Relaxed structures from a DFT study of Mo on Ta's site at the 1/2⟨111⟩ 71° mixed dislocation in Ta (Im-3m)

They can include metastable forms and reference structures, such as a clean host or a free molecule. Learned potentials proposed many of the starting structures, and made any amorphous part.

The defect in the dipole's cell (MoTa413), relaxed in PBEsol with the first 225 atoms held:
414
Lattice="30.8487 0 -0.4737 1.2608 27.9065 0.4453 0 0 8.5265" pbc="T T T"
Ta 18.21 3.347 -0.18
Ta 26.488 3.178 -0.105
Ta 22.396 5.496 -0.124
Ta 30.56 5.538 -0.113
Ta 26.447 7.771 -0.126
Ta 18.468 7.927 -0.065
Ta 30.692 1.021 -0.037
Ta 14.782 10.532 0.032
Ta 7.152 10.682 0.148
Ta 10.999 13.112 0.087
Ta 7.092 15.407 0.147
Ta 3.541 8.005 0.234
Ta 10.897 8.396 0.165
Ta 4.018 3.467 0.433
Ta 8.194 5.916 0.442
Ta 8.321 1.388 0.553
Ta 16.731 1.161 0.71
Ta 12.544 3.618 0.685
Ta 20.988 3.244 0.791
Ta 25.112 5.465 0.83
Ta 16.938 5.655 0.817
Ta 29.119 7.811 0.797
Ta 29.246 3.231 0.864
Ta 21.11 7.844 0.857
Ta 17.312 10.373 0.935
Ta 13.34 8.198 1.018
Ta 13.573 13.009 0.996
Ta 13.613 17.757 0.997
Ta 9.647 20.142 1.04
Ta 5.534 22.376 1.026
Ta 13.698 22.417 1.038
Ta 9.606 24.735 1.019
Ta 5.402 26.893 0.951
Ta 6.077 8.172 1.098
Ta 9.707 10.812 1.052
Ta 5.829 12.969 1.112
Ta 9.69 15.467 1.05
Ta 5.74 17.719 1.105
Ta 13.751 26.983 1.077
Ta 2.086 10.318 1.183
Ta 2.459 5.63 1.303
Ta 2.677 1.157 1.415
Ta 6.875 3.611 1.431
Ta 11.108 1.388 1.567
Ta 15.388 3.482 1.689
Ta 11.217 5.923 1.664
Ta 23.741 3.183 1.763
Ta 27.831 5.48 1.782
Ta 19.676 5.563 1.765
Ta 23.771 7.785 1.788
Ta 15.867 8.04 1.885
Ta 8.526 8.387 1.937
Ta 8.203 26.988 1.936
Ta 12.26 10.707 1.957
Ta 8.401 13.1 2.016
Ta 12.291 15.434 1.957
Ta 8.356 17.796 2.011
Ta 12.322 20.127 1.968
Ta 8.263 22.433 1.974
Ta 12.353 24.729 1.994
Ta 4.626 10.489 2.079
Ta 16.543 26.885 2.065
Ta 0.925 7.888 2.187
Ta 1.184 3.33 2.306
Ta 5.258 5.752 2.266
Ta 5.515 1.293 2.397
Ta 9.711 3.66 2.478
Ta 13.907 1.295 2.568
Ta 26.488 3.178 2.737
Ta 18.21 3.347 2.662
Ta 22.396 5.496 2.718
Ta 30.56 5.538 2.73
Ta 14.147 5.773 2.69
Ta 26.447 7.771 2.716
Ta 30.692 1.021 2.806
Ta 18.468 7.927 2.778
Ta 14.782 10.532 2.874
Ta 10.998 13.112 2.929
Ta 10.988 17.809 2.925
Ta 10.982 22.448 2.926
Ta 6.848 24.683 2.892
Ta 10.978 27.022 2.926
Ta 10.897 8.396 3.007
Ta 7.152 10.682 2.99
Ta 7.092 15.407 2.989
Ta 6.974 20.103 2.959
Ta 15.106 24.668 2.965
Ta 3.541 8.005 3.076
Ta 4.018 3.467 3.275
Ta 8.194 5.916 3.284
Ta 8.321 1.388 3.396
Ta 12.544 3.618 3.527
Ta 16.731 1.161 3.552
Ta 20.988 3.244 3.633
Ta 29.119 7.81 3.639
Ta 29.246 3.231 3.706
Ta 25.112 5.465 3.672
Ta 16.938 5.655 3.659
Ta 21.11 7.844 3.699
Ta 17.312 10.373 3.777
Ta 13.573 13.009 3.838
Ta 13.613 17.757 3.839
Ta 5.402 26.893 3.793
Ta 6.078 8.172 3.94
Ta 13.341 8.199 3.86
Ta 9.707 10.812 3.894
Ta 9.69 15.466 3.893
Ta 5.74 17.719 3.947
Ta 9.647 20.142 3.882
Ta 5.534 22.376 3.869
Ta 13.698 22.417 3.88
Ta 9.606 24.735 3.861
Ta 13.751 26.983 3.919
Ta 2.086 10.318 4.026
Ta 5.829 12.969 3.954
Ta 2.459 5.63 4.145
Ta 2.677 1.157 4.257
Ta 6.875 3.611 4.273
Ta 11.108 1.388 4.409
Ta 15.388 3.482 4.531
Ta 11.216 5.923 4.506
Ta 23.74 3.183 4.605
Ta 27.831 5.48 4.624
Ta 19.676 5.563 4.607
Ta 23.771 7.785 4.63
Ta 15.867 8.04 4.727
Ta 8.527 8.387 4.779
Ta 12.26 10.707 4.799
Ta 12.291 15.434 4.799
Ta 12.322 20.127 4.81
Ta 8.263 22.433 4.816
Ta 12.353 24.729 4.836
Ta 8.203 26.988 4.778
Ta 4.626 10.489 4.921
Ta 8.401 13.1 4.858
Ta 8.356 17.796 4.853
Ta 16.543 26.885 4.907
Ta 0.925 7.888 5.029
Ta 1.184 3.33 5.148
Ta 5.258 5.752 5.108
Ta 5.515 1.293 5.239
Ta 9.711 3.66 5.32
Ta 13.907 1.295 5.41
Ta 18.21 3.347 5.504
Ta 14.147 5.773 5.532
Ta 30.692 1.021 5.648
Ta 26.488 3.178 5.58
Ta 22.396 5.496 5.561
Ta 30.56 5.538 5.572
Ta 26.447 7.771 5.558
Ta 18.468 7.927 5.62
Ta 14.782 10.532 5.716
Ta 6.848 24.683 5.734
Ta 10.897 8.396 5.849
Ta 7.152 10.682 5.833
Ta 10.999 13.113 5.771
Ta 7.092 15.407 5.831
Ta 10.988 17.809 5.767
Ta 6.974 20.103 5.801
Ta 10.982 22.448 5.768
Ta 15.106 24.668 5.807
Ta 10.978 27.022 5.768
Ta 3.541 8.005 5.918
Ta 4.018 3.467 6.117
Ta 8.194 5.916 6.127
Ta 8.321 1.388 6.238
Ta 16.731 1.161 6.394
Ta 12.544 3.618 6.369
Ta 20.988 3.244 6.476
Ta 29.246 3.231 6.548
Ta 25.112 5.465 6.514
Ta 16.938 5.655 6.501
Ta 21.11 7.843 6.541
Ta 29.119 7.811 6.482
Ta 17.312 10.373 6.619
Ta 5.402 26.893 6.635
Ta 13.341 8.198 6.702
Ta 9.707 10.812 6.736
Ta 13.573 13.009 6.68
Ta 9.69 15.467 6.735
Ta 13.613 17.757 6.681
Ta 9.647 20.142 6.724
Ta 5.534 22.376 6.711
Ta 13.698 22.417 6.722
Ta 9.606 24.735 6.703
Ta 6.077 8.172 6.782
Ta 5.829 12.969 6.796
Ta 5.74 17.719 6.789
Ta 13.751 26.983 6.761
Ta 2.086 10.318 6.868
Ta 2.459 5.63 6.987
Ta 2.677 1.157 7.099
Ta 6.875 3.611 7.115
Ta 11.108 1.388 7.251
Ta 11.217 5.923 7.347
Ta 23.741 3.183 7.447
Ta 15.388 3.482 7.373
Ta 19.676 5.563 7.45
Ta 27.831 5.48 7.467
Ta 23.771 7.785 7.473
Ta 15.867 8.04 7.57
Ta 8.527 8.387 7.621
Ta 12.26 10.707 7.641
Ta 12.291 15.434 7.642
Ta 8.203 26.988 7.62
Ta 8.401 13.1 7.7
Ta 8.356 17.796 7.695
Ta 12.322 20.127 7.653
Ta 8.263 22.433 7.659
Ta 12.353 24.729 7.678
Ta 16.543 26.885 7.75
Ta 4.626 10.49 7.763
Ta 0.925 7.888 7.871
Ta 1.184 3.33 7.99
Ta 5.258 5.752 7.95
Ta 5.515 1.293 8.081
Ta 9.712 3.66 8.162
Ta 13.907 1.295 8.252
Ta 14.147 5.772 8.374
Ta 10.988 17.809 8.61
Ta 6.974 20.103 8.643
Ta 10.982 22.448 8.611
Ta 6.848 24.683 8.577
Ta 15.106 24.668 8.65
Ta 10.978 27.022 8.611
Ta 22.344 0.926 -0.163
Ta 30.352 10.196 -0.19
Ta 30.26 14.948 -0.199
Ta 22.481 10.157 -0.082
Ta 26.402 12.451 -0.136
Ta 22.518 14.905 -0.075
Ta 18.661 12.715 -0.025
Ta 14.875 15.332 0.029
Ta 19.154 22.254 0.098
Ta 3.28 12.801 0.209
Ta 23.555 24.281 0.228
Ta 19.365 26.749 0.204
Ta 27.768 26.52 0.361
Ta 27.917 22.002 0.466
Ta 25.115 0.888 0.83
Ta 25.105 10.104 0.832
Ta 29 12.51 0.767
Ta 25.094 14.807 0.83
Ta 28.935 17.239 0.762
Mo 25.189 19.463 0.774
Ta 21.219 12.582 0.889
Ta 17.435 15.201 0.942
Ta 21.316 17.391 0.89
Ta 17.626 19.986 0.98
Ta 1.227 24.446 0.953
Ta 21.941 22.142 1.07
Ta 17.885 24.564 1.095
Ta 1.96 15.116 1.178
Ta 1.703 19.91 1.15
Ta 22.191 26.612 1.187
Ta 26.374 24.236 1.277
Ta 30.577 26.62 1.358
Ta 30.836 22.16 1.488
Ta 19.552 1.026 1.691
Ta 27.736 10.119 1.746
Ta 27.691 14.817 1.739
Ta 31.461 17.432 1.674
Ta 27.889 0.924 1.821
Ta 19.88 10.251 1.844
Ta 23.802 12.481 1.802
Ta 23.837 17.219 1.799
Ta 27.506 19.533 1.78
Ta 16.119 12.862 1.907
Ta 19.976 15.053 1.854
Ta 16.215 17.663 1.914
Ta 20.229 19.875 1.875
Ta 4.06 24.584 1.924
Ta 4.319 20.025 2.042
Ta 16.417 22.349 1.992
Ta 0.727 12.638 2.147
Ta 4.514 15.277 2.081
Ta 24.864 21.937 2.055
Ta 20.708 24.429 2.07
Ta 24.984 26.514 2.188
Ta 29.217 24.3 2.321
Ta 30.261 14.95 2.644
Ta 29.992 19.748 2.647
Ta 22.343 0.926 2.679
Ta 30.352 10.196 2.652
Ta 26.402 12.45 2.707
Ta 26.387 17.093 2.708
Ta 22.48 10.157 2.76
Ta 18.66 12.713 2.818
Ta 22.523 14.913 2.762
Ta 18.783 17.542 2.825
Ta 22.745 19.72 2.758
Ta 2.568 26.757 2.815
Ta 14.875 15.332 2.871
Ta 14.985 20.068 2.9
Ta 2.786 22.283 2.926
Ta 19.154 22.257 2.943
Ta 3.155 17.596 3.045
Ta 19.364 26.75 3.046
Ta 3.279 12.8 3.05
Ta 23.56 24.276 3.069
Ta 27.767 26.519 3.202
Ta 27.919 21.993 3.306
Ta 28.999 12.508 3.61
Ta 28.94 17.24 3.604
Ta 25.178 19.484 3.595
Ta 25.114 0.888 3.672
Ta 25.105 10.104 3.674
Ta 21.218 12.584 3.73
Ta 25.094 14.798 3.675
Ta 21.308 17.385 3.733
Ta 17.434 15.2 3.784
Ta 17.626 19.986 3.824
Ta 1.227 24.448 3.796
Ta 21.944 22.141 3.913
Ta 17.883 24.565 3.937
Ta 1.961 15.115 4.02
Ta 1.696 19.91 3.989
Ta 22.19 26.611 4.029
Ta 26.38 24.241 4.119
Ta 30.575 26.619 4.201
Ta 30.84 22.161 4.329
Ta 19.553 1.026 4.533
Ta 31.464 17.426 4.515
Ta 27.736 10.118 4.588
Ta 23.801 12.478 4.644
Ta 27.691 14.818 4.585
Ta 23.829 17.201 4.648
Ta 27.556 19.532 4.638
Ta 27.89 0.924 4.663
Ta 19.88 10.252 4.686
Ta 16.119 12.862 4.749
Ta 19.973 15.053 4.694
Ta 20.229 19.876 4.725
Ta 16.214 17.662 4.756
Ta 16.416 22.349 4.834
Ta 4.061 24.584 4.766
Ta 4.514 15.278 4.924
Ta 4.315 20.025 4.883
Ta 24.88 21.973 4.923
Ta 20.705 24.43 4.911
Ta 0.727 12.637 4.989
Ta 24.984 26.517 5.029
Ta 29.217 24.3 5.162
Ta 22.343 0.927 5.521
Ta 30.352 10.197 5.494
Ta 26.403 12.449 5.549
Ta 30.262 14.947 5.486
Ta 30.011 19.745 5.49
Ta 22.48 10.155 5.602
Ta 22.518 14.907 5.607
Ta 26.384 17.108 5.553
Ta 22.766 19.719 5.6
Ta 18.661 12.714 5.66
Ta 14.875 15.333 5.714
Ta 18.783 17.542 5.669
Ta 14.986 20.068 5.743
Ta 2.567 26.756 5.657
Ta 2.787 22.284 5.768
Ta 19.153 22.256 5.785
Ta 3.28 12.8 5.893
Ta 3.157 17.596 5.887
Ta 23.552 24.283 5.912
Ta 19.365 26.75 5.889
Ta 27.77 26.523 6.045
Ta 27.898 21.998 6.148
Ta 28.942 17.236 6.445
Ta 25.115 0.888 6.514
Ta 25.105 10.104 6.517
Ta 28.999 12.511 6.452
Ta 25.096 14.8 6.514
Ta 25.198 19.5 6.472
Ta 21.22 12.582 6.572
Ta 17.434 15.201 6.627
Ta 21.312 17.39 6.575
Ta 1.226 24.446 6.638
Ta 17.631 19.986 6.668
Ta 1.701 19.91 6.833
Ta 21.945 22.134 6.756
Ta 17.884 24.565 6.779
Ta 1.961 15.116 6.863
Ta 22.191 26.613 6.871
Ta 26.378 24.245 6.96
Ta 30.577 26.62 7.043
Ta 30.834 22.159 7.171
Ta 19.552 1.026 7.375
Ta 27.736 10.119 7.43
Ta 27.686 14.827 7.43
Ta 31.463 17.427 7.359
Ta 27.889 0.923 7.505
Ta 19.88 10.251 7.528
Ta 23.802 12.481 7.487
Ta 19.975 15.056 7.537
Ta 23.825 17.193 7.485
Ta 27.575 19.535 7.478
Ta 16.12 12.862 7.591
Ta 16.216 17.663 7.599
Ta 20.246 19.877 7.568
Ta 4.061 24.584 7.608
Ta 4.317 20.025 7.726
Ta 16.417 22.349 7.677
Ta 0.728 12.637 7.832
Ta 4.514 15.277 7.766
Ta 24.889 21.978 7.771
Ta 20.709 24.428 7.754
Ta 24.985 26.517 7.872
Ta 29.217 24.3 8.006
Ta 30.012 19.742 8.342
Ta 26.376 17.133 8.4
Ta 18.786 17.546 8.508
Ta 22.822 19.727 8.465
Ta 2.567 26.757 8.499
Ta 14.984 20.068 8.584
Ta 2.786 22.284 8.609
Ta 3.156 17.596 8.729

The defect in the dipole's cell (MoTa413), relaxed in PBEsol with the first 225 atoms held:
414
Lattice="30.8487 0 -0.4737 1.2608 27.9065 0.4453 0 0 8.5265" pbc="T T T"
Ta 18.21 3.347 -0.18
Ta 26.488 3.178 -0.105
Ta 22.396 5.496 -0.124
Ta 30.56 5.538 -0.113
Ta 26.447 7.771 -0.126
Ta 18.468 7.927 -0.065
Ta 14.782 10.532 0.032
Ta 14.874 15.332 0.028
Ta 7.152 10.682 0.148
Ta 10.999 13.112 0.087
Ta 3.541 8.005 0.234
Ta 10.897 8.396 0.165
Ta 4.018 3.467 0.433
Ta 8.194 5.916 0.442
Ta 8.321 1.388 0.553
Ta 16.731 1.161 0.71
Ta 12.544 3.618 0.685
Ta 20.988 3.244 0.791
Ta 25.112 5.465 0.83
Ta 16.938 5.655 0.817
Ta 29.119 7.811 0.797
Ta 29.246 3.231 0.864
Ta 21.11 7.844 0.857
Ta 17.312 10.373 0.935
Ta 13.34 8.198 1.018
Ta 13.573 13.009 0.996
Ta 13.613 17.757 0.997
Ta 9.647 20.142 1.04
Ta 13.698 22.417 1.038
Ta 9.606 24.735 1.019
Ta 5.402 26.893 0.951
Ta 6.077 8.172 1.098
Ta 9.707 10.812 1.052
Ta 9.69 15.467 1.05
Ta 13.751 26.983 1.077
Ta 2.459 5.63 1.303
Ta 2.677 1.157 1.415
Ta 6.875 3.611 1.431
Ta 11.108 1.388 1.567
Ta 19.551 1.027 1.691
Ta 15.388 3.482 1.689
Ta 11.217 5.923 1.664
Ta 23.741 3.183 1.763
Ta 27.831 5.48 1.782
Ta 19.676 5.563 1.765
Ta 23.771 7.785 1.788
Ta 19.88 10.25 1.843
Ta 15.867 8.04 1.885
Ta 8.526 8.387 1.937
Ta 16.119 12.861 1.906
Ta 16.213 17.662 1.913
Ta 8.203 26.988 1.936
Ta 12.26 10.707 1.957
Ta 8.401 13.1 2.016
Ta 12.291 15.434 1.957
Ta 8.356 17.796 2.011
Ta 12.322 20.127 1.968
Ta 16.417 22.349 1.992
Ta 8.263 22.433 1.974
Ta 12.353 24.729 1.994
Ta 4.626 10.489 2.079
Ta 16.543 26.885 2.065
Ta 0.925 7.888 2.187
Ta 1.184 3.33 2.306
Ta 5.258 5.752 2.266
Ta 5.515 1.293 2.397
Ta 9.711 3.66 2.478
Ta 13.907 1.295 2.568
Ta 26.488 3.178 2.737
Ta 18.21 3.347 2.662
Ta 22.396 5.496 2.718
Ta 30.56 5.538 2.73
Ta 14.147 5.773 2.69
Ta 26.447 7.771 2.716
Ta 18.468 7.927 2.778
Ta 14.782 10.532 2.874
Ta 10.998 13.112 2.929
Ta 14.874 15.332 2.871
Ta 10.988 17.809 2.925
Ta 14.983 20.069 2.899
Ta 10.982 22.448 2.926
Ta 6.848 24.683 2.892
Ta 10.978 27.022 2.926
Ta 10.897 8.396 3.007
Ta 7.152 10.682 2.99
Ta 15.106 24.668 2.965
Ta 3.541 8.005 3.076
Ta 4.018 3.467 3.275
Ta 8.194 5.916 3.284
Ta 8.321 1.388 3.396
Ta 12.544 3.618 3.527
Ta 16.731 1.161 3.552
Ta 20.988 3.244 3.633
Ta 29.119 7.81 3.639
Ta 29.246 3.231 3.706
Ta 25.112 5.465 3.672
Ta 16.938 5.655 3.659
Ta 21.11 7.844 3.699
Ta 17.312 10.373 3.777
Ta 13.573 13.009 3.838
Ta 13.613 17.757 3.839
Ta 5.402 26.893 3.793
Ta 6.078 8.172 3.94
Ta 13.341 8.199 3.86
Ta 9.707 10.812 3.894
Ta 9.69 15.466 3.893
Ta 9.647 20.142 3.882
Ta 13.698 22.417 3.88
Ta 9.606 24.735 3.861
Ta 13.751 26.983 3.919
Ta 2.459 5.63 4.145
Ta 2.677 1.157 4.257
Ta 6.875 3.611 4.273
Ta 11.108 1.388 4.409
Ta 19.551 1.027 4.533
Ta 15.388 3.482 4.531
Ta 11.216 5.923 4.506
Ta 23.74 3.183 4.605
Ta 27.831 5.48 4.624
Ta 19.676 5.563 4.607
Ta 23.771 7.785 4.63
Ta 15.867 8.04 4.727
Ta 19.88 10.25 4.685
Ta 16.119 12.861 4.748
Ta 8.527 8.387 4.779
Ta 12.26 10.707 4.799
Ta 12.291 15.434 4.799
Ta 16.213 17.662 4.755
Ta 12.322 20.127 4.81
Ta 16.417 22.349 4.834
Ta 8.263 22.433 4.816
Ta 12.353 24.729 4.836
Ta 8.203 26.988 4.778
Ta 4.626 10.489 4.921
Ta 8.401 13.1 4.858
Ta 8.356 17.796 4.853
Ta 16.543 26.885 4.907
Ta 0.925 7.888 5.029
Ta 1.184 3.33 5.148
Ta 5.258 5.752 5.108
Ta 5.515 1.293 5.239
Ta 9.711 3.66 5.32
Ta 13.907 1.295 5.41
Ta 18.21 3.347 5.504
Ta 14.147 5.773 5.532
Ta 26.488 3.178 5.58
Ta 22.396 5.496 5.561
Ta 30.56 5.538 5.572
Ta 26.447 7.771 5.558
Ta 18.468 7.927 5.62
Ta 14.782 10.532 5.716
Ta 14.874 15.332 5.713
Ta 14.984 20.069 5.741
Ta 6.848 24.683 5.734
Ta 10.897 8.396 5.849
Ta 7.152 10.682 5.833
Ta 10.999 13.113 5.771
Ta 10.988 17.809 5.767
Ta 10.982 22.448 5.768
Ta 15.106 24.668 5.807
Ta 10.978 27.022 5.768
Ta 3.541 8.005 5.918
Ta 4.018 3.467 6.117
Ta 8.194 5.916 6.127
Ta 8.321 1.388 6.238
Ta 16.731 1.161 6.394
Ta 12.544 3.618 6.369
Ta 20.988 3.244 6.476
Ta 29.246 3.231 6.548
Ta 25.112 5.465 6.514
Ta 16.938 5.655 6.501
Ta 21.11 7.843 6.541
Ta 29.119 7.811 6.482
Ta 17.312 10.373 6.619
Ta 5.402 26.893 6.635
Ta 13.341 8.198 6.702
Ta 9.707 10.812 6.736
Ta 13.573 13.009 6.68
Ta 9.69 15.467 6.735
Ta 13.613 17.757 6.681
Ta 9.647 20.142 6.724
Ta 13.698 22.417 6.722
Ta 9.606 24.735 6.703
Ta 6.077 8.172 6.782
Ta 13.751 26.983 6.761
Ta 2.459 5.63 6.987
Ta 2.677 1.157 7.099
Ta 6.875 3.611 7.115
Ta 11.108 1.388 7.251
Ta 11.217 5.923 7.347
Ta 19.551 1.027 7.376
Ta 23.741 3.183 7.447
Ta 15.388 3.482 7.373
Ta 19.676 5.563 7.45
Ta 27.831 5.48 7.467
Ta 23.771 7.785 7.473
Ta 19.88 10.25 7.527
Ta 15.867 8.04 7.57
Ta 8.527 8.387 7.621
Ta 12.26 10.707 7.641
Ta 16.119 12.861 7.591
Ta 12.291 15.434 7.642
Ta 16.213 17.662 7.598
Ta 8.203 26.988 7.62
Ta 8.401 13.1 7.7
Ta 8.356 17.796 7.695
Ta 12.322 20.127 7.653
Ta 16.417 22.349 7.676
Ta 8.263 22.433 7.659
Ta 12.353 24.729 7.678
Ta 16.543 26.885 7.75
Ta 4.626 10.49 7.763
Ta 0.925 7.888 7.871
Ta 1.184 3.33 7.99
Ta 5.258 5.752 7.95
Ta 5.515 1.293 8.081
Ta 9.712 3.66 8.162
Ta 13.907 1.295 8.252
Ta 14.147 5.772 8.374
Ta 10.988 17.809 8.61
Ta 14.983 20.069 8.584
Ta 10.982 22.448 8.611
Ta 6.848 24.683 8.577
Ta 15.106 24.668 8.65
Ta 10.978 27.022 8.611
Ta 22.345 0.927 -0.163
Ta 30.352 10.196 -0.192
Ta 30.264 14.946 -0.204
Ta 22.48 10.156 -0.084
Ta 26.402 12.451 -0.138
Ta 22.522 14.906 -0.081
Ta 30.69 1.019 -0.036
Ta 18.66 12.713 -0.026
Ta 19.155 22.257 0.1
Ta 3.279 12.802 0.207
Ta 23.552 24.292 0.234
Ta 19.363 26.75 0.205
Ta 27.774 26.519 0.364
Ta 27.886 21.987 0.48
Ta 25.117 0.889 0.83
Ta 25.105 10.105 0.831
Ta 29 12.509 0.764
Ta 25.098 14.813 0.822
Ta 28.946 17.218 0.765
Ta 25.183 19.526 0.775
Ta 21.219 12.58 0.886
Ta 17.433 15.199 0.941
Ta 21.312 17.382 0.885
Ta 17.625 19.985 0.98
Ta 5.534 22.375 1.026
Ta 1.222 24.443 0.954
Ta 5.828 12.97 1.111
Ta 5.736 17.72 1.104
Ta 1.683 19.913 1.143
Ta 21.948 22.137 1.071
Ta 17.883 24.565 1.095
Ta 2.086 10.319 1.183
Ta 1.961 15.12 1.176
Ta 22.188 26.617 1.191
Ta 26.386 24.246 1.282
Ta 30.575 26.617 1.362
Ta 30.835 22.155 1.485
Ta 27.736 10.118 1.744
Ta 27.688 14.813 1.738
Ta 31.464 17.435 1.669
Ta 27.891 0.923 1.821
Ta 23.802 12.483 1.798
Ta 23.83 17.21 1.804
Ta 27.561 19.51 1.78
Ta 19.976 15.052 1.85
Ta 20.227 19.872 1.876
Ta 4.059 24.583 1.924
Ta 4.312 20.026 2.039
Ta 0.727 12.638 2.146
Ta 4.513 15.279 2.08
Ta 24.881 21.991 2.102
Ta 20.706 24.43 2.07
Ta 24.988 26.522 2.191
Ta 29.217 24.291 2.328
Ta 30.264 14.948 2.64
Ta 29.999 19.747 2.64
Ta 22.344 0.929 2.68
Ta 30.352 10.195 2.65
Ta 26.401 12.449 2.704
Ta 26.387 17.108 2.698
Ta 22.755 19.716 2.748
Ta 30.689 1.02 2.806
Ta 22.481 10.157 2.758
Ta 18.661 12.713 2.816
Ta 22.52 14.906 2.76
Ta 18.78 17.539 2.822
Ta 2.565 26.756 2.815
Ta 2.787 22.282 2.924
Ta 19.155 22.256 2.941
Ta 3.279 12.801 3.049
Ta 7.091 15.407 2.988
Ta 3.155 17.598 3.042
Ta 6.972 20.102 2.957
Ta 19.363 26.75 3.047
Ta 23.551 24.292 3.078
Ta 27.774 26.519 3.206
Ta 27.896 21.981 3.327
Ta 29.001 12.506 3.607
Ta 28.943 17.228 3.602
Ta 25.204 19.522 3.614
Ta 25.117 0.888 3.673
Ta 25.105 10.104 3.673
Ta 21.219 12.582 3.728
Ta 25.093 14.805 3.667
Ta 21.312 17.381 3.729
Ta 17.433 15.199 3.783
Ta 17.628 19.984 3.823
Ta 1.226 24.446 3.796
Ta 5.739 17.719 3.946
Ta 21.942 22.139 3.912
Ta 5.535 22.375 3.868
Ta 17.883 24.565 3.937
Ta 2.086 10.32 4.025
Ta 5.828 12.969 3.953
Ta 1.964 15.117 4.019
Ta 1.699 19.913 3.985
Ta 22.19 26.616 4.033
Ta 26.384 24.242 4.123
Ta 30.575 26.614 4.204
Ta 30.836 22.163 4.328
Ta 31.468 17.43 4.511
Ta 27.736 10.118 4.587
Ta 23.802 12.48 4.641
Ta 27.69 14.811 4.577
Ta 23.832 17.215 4.645
Ta 27.891 0.922 4.663
Ta 19.975 15.052 4.693
Ta 27.583 19.495 4.658
Ta 20.233 19.872 4.721
Ta 4.061 24.583 4.766
Ta 4.513 15.279 4.923
Ta 4.317 20.026 4.882
Ta 24.86 21.986 4.944
Ta 20.705 24.431 4.912
Ta 0.728 12.64 4.988
Ta 24.991 26.518 5.034
Ta 29.209 24.285 5.171
Ta 22.344 0.928 5.522
Ta 30.352 10.196 5.492
Ta 26.402 12.45 5.546
Ta 30.259 14.954 5.485
Ta 26.384 17.093 5.544
Ta 30.02 19.749 5.482
Ta 30.69 1.019 5.648
Ta 22.48 10.156 5.601
Ta 22.522 14.908 5.603
Ta 22.774 19.719 5.591
Ta 18.661 12.713 5.658
Ta 18.782 17.54 5.665
Ta 2.567 26.756 5.657
Ta 7.09 15.407 5.831
Ta 6.973 20.103 5.8
Ta 2.786 22.283 5.767
Ta 19.155 22.256 5.784
Ta 3.28 12.8 5.891
Ta 3.154 17.598 5.885
Ta 23.552 24.292 5.919
Ta 19.363 26.751 5.889
Ta 27.774 26.516 6.048
Ta 27.911 21.946 6.195
Ta 29 12.509 6.449
Ta 25.117 0.888 6.514
Ta 25.105 10.105 6.515
Ta 25.093 14.803 6.513
Ta 28.934 17.246 6.451
Ta 25.254 19.523 6.473
Ta 21.22 12.582 6.57
Ta 17.433 15.199 6.625
Ta 21.316 17.387 6.569
Ta 1.223 24.445 6.638
Ta 17.624 19.985 6.664
Ta 5.534 22.375 6.71
Ta 5.829 12.97 6.796
Ta 5.737 17.72 6.788
Ta 1.699 19.911 6.835
Ta 21.945 22.138 6.753
Ta 17.884 24.565 6.779
Ta 2.086 10.319 6.867
Ta 1.961 15.117 6.86
Ta 22.188 26.617 6.875
Ta 26.39 24.236 6.965
Ta 30.574 26.616 7.046
Ta 30.838 22.162 7.172
Ta 27.736 10.118 7.429
Ta 27.69 14.821 7.422
Ta 31.46 17.434 7.355
Ta 27.89 0.922 7.505
Ta 23.802 12.482 7.483
Ta 19.976 15.053 7.535
Ta 23.837 17.212 7.487
Mo 27.572 19.474 7.478
Ta 20.225 19.873 7.559
Ta 4.059 24.583 7.608
Ta 4.316 20.026 7.726
Ta 0.728 12.638 7.829
Ta 4.512 15.279 7.765
Ta 24.862 21.994 7.784
Ta 20.705 24.43 7.755
Ta 24.99 26.519 7.874
Ta 29.214 24.289 8.012
Ta 29.943 19.754 8.303
Ta 26.395 17.133 8.378
Ta 22.754 19.713 8.422
Ta 18.781 17.539 8.507
Ta 2.566 26.755 8.499
Ta 6.973 20.102 8.642
Ta 2.786 22.28 8.611
Ta 7.09 15.407 8.673
Ta 3.151 17.602 8.728
